Simulation summary

alpha-SnO (P4/nmm), Y substituting for Sn, 1 in 16 | r2SCAN+D3(BJ) | cell parameter a 3.789 angstrom | c lattice constant 4.691 angstrom | average bond length at the dopant site (4 nearest neighbors) 2.204 angstrom | volume change per atom -2.233 %
TlIO4 (I41/a) | PBEsol | V/N 18.0 Å³ per atom
MnFe₃Se₄F₄ (P3m1, #156) | rev-vdW-DF2 | density 5.272 g/cc | average nearest-neighbor distance 2.210 angstrom | cell parameter a 6.391 angstrom | c lattice constant 5.470 angstrom | average nearest-neighbor distance around Mn (CN = 3) 2.072 angstrom | average nearest-neighbor distance around Fe (CN = 3) 2.155 angstrom
Y₅Ni₂Bi (Fmmm, #69), neutral native Ni interstitial (Niᵢ), vs. pure elements, 32 atoms/cell | PBEsol | energy of formation 0.26 eV
delafossite CuInO₂ (R3̄m, #166), Al substituting for In (AlIn), substituted fraction x = 1/7 | r2SCAN | cell parameter a 3.241 angstrom | c lattice constant 17.26 angstrom | average bond length at the dopant site (6 nearest neighbors) 1.948 angstrom | volume change per atom -4.300 %
MnPd₂Au (P4/mmm, #123) | r2SCAN | elastic stiffness constant C13 140.5 GPa | elastic stiffness constant C33 207.6 GPa | elastic stiffness constant C44 85.99 GPa | largest atomic spin magnetic moment 4.317 Bohr magnetons | Hill-averaged Poisson ratio 0.334
ZrSn₂S₆ (P3̄1m, #162), free-standing 2D crystal, 3-layer stack | rVV10 | hole effective mass (harmonic mean over directions) 1.854 m₀
(100)-oriented CaMnAsH surface (P4/nmm, #129), t_film = 5.7 Å | LDA | electron work function 3.25 eV